First-principles data

crystal	system	functional	remark	result
SiO2 (amorphous, Si-CH3 coverage 4.1 nm⁻²)	etch step (*O)3Si(CH3) + HF(g) + NH3(g) → (*O)2SiF(CH3) + *OH + NH3(g) (HF breaking the Si-O back bond, with NH3 as the proton's relay), at the Si that starts bonded to O at 1.62, O at 1.64, O at 1.67 and C at 1.85 Å, whose 1.62 Å bond breaks, 1.45 nm² cell	HSE06-D3(BJ)//r2SCAN+rVV10 with a CCSD(T) cluster correction	not checked against measurements; a better way to the gas may need less; may include the release of crowding strain; one patch of a glass that a learned potential made; one site of one small amorphous model	desorption energy of the gas-phase product 0.47 eV
Si(111), with one F on each top Si atom	etch step (*Si)3Si• + Br2(g) → (*Si)3SiBr + Br(g) (the dangling bond taking Br from Br2), 1.15 nm² cell	HSE06-D3(BJ)//r2SCAN+rVV10 with a ωB97M-V cluster correction	not checked against measurements	desorption energy (E_des) of the gas-phase product 0.07 eV